With r²SCAN, we obtain for the (001) surface plane of Al4SiC4 (Pnma, orthorhombic) a surface energy of 1.9 J/m².

Calculations on MnGe2Te4 (R-3m, rhombohedral) with r²SCAN yield a volume of 28 Å³ per atom.

With r²SCAN+DMFT at 600 K with a fixed double counting, paramagnetic, with an assumed rate for phonons, we obtain for VCo4Be3 (P4/mmm, tetragonal) (remark: with mostly assumed scattering) a resistivity at 600 K by DMFT of 47.3 μΩ cm and a paramagnet's Seebeck coefficient at 600 K by DMFT of 6 μV/K.

With r²SCAN, we obtain for the (10-14) surface plane of TiNbC2 (R-3m, rhombohedral) a surface energy of 1.6 J/m².